Simulation summary

- 4H-SiC, Re_Si, 4H polytype, Si(h) site, q = 0, S = 1/2, symmetry ~Cs: PBEsol on HSE06 geometries (remark: a mean over unlike nuclei or directions) total spin population on the C atoms 0.19 electrons, total spin population on the Re atoms 0.65 electrons, total spin population on the Si atoms 0.17 electrons
- diamond (C), S_C-Si_C associate, q = -1, S = 1/2, approximate Cs symmetry: DD-PBE0 on HSE06 geometries total spin population on the C atoms 0.75 electrons, total spin population on the S atoms 0.24 electrons, total spin population on the Si atoms 0.01 electrons